crystal  space group  functional  energy relative to the composition-weighted average of BeZn₃Te₄ and BeZn₃S₄ in their P4̄3m forms [meV atom⁻¹]
orthorhombic Zn₃BeTe₂S₂  Cmm2, orthorhombic  DFT-HSE06  72.51